{"compound": "low-density a-InGaZnO4 (ρ = 5.53 g/cm³)", "system": "O atom (bonded to 2 Ga; to 2 Ga and 1 Zn without the defect; 3.78 Å from the defect) at interstitial H (charge -1; as a hydroxyl; nearest metals Ga at 2.4 Å, In at 2.8 Å, In at 2.8 Å, Ga at 2.9 Å and Zn at 2.9 Å)", "method": "DFT-r2SCAN", "remark": "not checked against measurements; a learned potential made the glass; it may ionize in a larger cell; metals trap two of the electrons, and in HSE06 such forms are almost never as stable as charge +1; includes a lasting rearrangement of the glass; without the cell's charged background, about 0.2 eV higher per unit of positive charge; with the core hole its sign may differ", "initial-state O 1s binding energy relative to the average for oxygen in the defect-free film [eV]": -0.58, "O 1s binding energy shift without final-state effects, relative to the same atom in the absence of the defect [eV]": -0.58}